{"formula": "Pca2₁ ZrO2 with 6.25% Ce on the cation sites", "case": "(111) thin film, in-plane biaxial strain -1%, one Zr30Ce2O64 quasirandom supercell, homogeneous ferroelectric switching along the polar/spacer layer-exchange path", "xc": "r2SCAN", "remark": "not checked against measurements", "switching barrier E_b [meV per formula unit]": 29.0, "end-point energy difference of the switching path (final minus initial) at fixed dopant arrangement [meV per formula unit]": 0.0, "half the switched polarization along c [μC/cm²]": 50.5}